| compound | symmetry | system | theory | remark | result |
|---|---|---|---|---|---|
| Co1 Ni2 | I4/mmm, tetragonal | - | DFT (PBEsol) | - | c$_{12}$ 85.25 GPa; c$_{13}$ 181.6 GPa; c$_{33}$ 339.1 GPa; c$_{44}$ 163.4 GPa; maximum spin magnetic moment on a single atom 1.730 Bohr magnetons; VRH Poisson's ratio 0.280 |
| Au1 Nb2 Pt1 | P4/mmm, tetragonal | - | DFT (r2SCAN) | - | resistivity ρ at 300 K 15 uOhm cm |
| Cl3 Cs2 I1 Mg1 | Immm, orthorhombic | - | PBEsol+D3(BJ) | doubtful: the cell and its end members may not have kept one structure | mixing enthalpy with respect to I4/mmm Cs$_2$MgCl$_4$ and I4/mmm Cs$_2$MgI$_4$ 74.72 meV per atom |
| Ga3AlBP5 | R3m | - | DFT (r2SCAN) | - | mean atomic volume 19 Å³/atom |
| Al2 As2 In1 N1 | Cm, monoclinic | at 12 GPa | DFT (LDA) | - | N(E) within ~0.2 eV of E$_F$ 0.091 states/eV per atom |
| C1 Ge13 | I$\bar{4}$m2, tetragonal | - | GFN1-xTB (tight binding) | - | N(E) within ~0.4 eV of E$_F$ 0.096 states/eV per atom |
| Au1 Cs1 K1 Sb1 | P2$_1$/m, monoclinic | - | DFT (PBEsol) | - | mean atomic volume 36 Å³/atom |
| K5AgO2Po | P4/mmm | - | PET-MAD-S 1.6 (machine-learned potential) | - | min. optical phonon freq. at Γ (imag. as negative) 53.38 cm^-1 |
| Al1 Ir2 Y1 Zr1 | I$\bar{4}$m2, tetragonal | +1.2% uniaxial strain along [001] | DFT (r2SCAN) | - | N(E) within ~0.2 eV of E$_F$ 0.689 states/eV per atom; energy relative to the unstrained structure 1.288 meV per atom; uniaxial stress (+ tensile, − compressive) 1.615 GPa |
| C1 N2 Ta3 | P$\bar{6}$2m, hexagonal | - | WC | - | N(E) within ~0.2 eV of E$_F$ 0.457 states/eV per atom |
| Mg2 Se1 Te1 | R3m, rhombohedral | -1.2% biaxial strain in the (0001) plane | HSE12 | - | mean atomic volume 29 Å³/atom |
| magnesium oxide | - | +3.6% biaxial strain in the (110) plane, other dimensions held | DFT (PBEsol) | - | energy relative to the unstrained structure 26.74 meV per atom; avg. in-plane stress (+ = tension) 12.45 GPa |